First-principles data

Formula & Space group & System & Method & Remark & Result \\
\hline
Ge2H12B2N2 & P21/c & - & LDA & doubtful: it includes the strain energy of another functional's geometry & E_form -0.33 eV/atom \\
Nb₂MoAl₇Co & Cm, monoclinic & - & r²SCAN & - & bulk elastic modulus 148 GPa \\
SrNi₂GaAl & I-4m2, tetragonal & - & r²SCAN & - & cell volume per atom 17.6 Å3/atom \\
KUF₆ & R-3, rhombohedral & - & GGA-PBEsol & without LO-TO splitting & maximum zone-center phonon frequency (no LO-TO splitting) 593 cm-1 \\
CsYbBr₃ & Pm-3m, cubic & - & HSE & - & bulk elastic modulus 23 GPa \\
Pt3PdTe8 & R-3m & - & rev-vdW-DF2 & - & cell volume per atom 26.7 Å3/atom \\
CsSrBiBr₆ & P-31c, trigonal & on the lattice of CsCaBiBr6 & r²SCAN & - & hole conductivity effective mass (directional harmonic mean) 5.311 m₀ \\
C12H14N4O6Cd & P-1 & - & rVV10 & - & E_form -0.46 eV/atom \\
Fe3Pt2PdNi2 & Pmmm & - & r²SCAN & - & net magnetization 1.49 μB per atom \\
NbNi2 & Fd-3m & -0.8% biaxial strain in the (001) plane & PET-OMat-S (machine-learned potential) & - & cell volume per atom 12.9 Å3/atom \\
SnCdSSe & P2/m, monoclinic & -2.4% biaxial strain in the (001) plane & GGA-PBEsol & - & optical reflectivity at a wavelength of 589 nm 42.41 %; n at 589 nm 3.735; n at 193 nm 1.011; extinction coefficient k at 193 nm 1.908 \\
Sr₂LaFe₃O₉ & P-3m1, trigonal & - & PBEsol+DMFT & - & theoretical band gap E_g 0.00 eV \\